DFT results

Crystal & Symmetry & Functional & Hole mass (harmonic mean over directions) [m_e] \\
\hline
Hf₂Zr₂SnS₁₀ & C2/m & LDA & 0.864 \\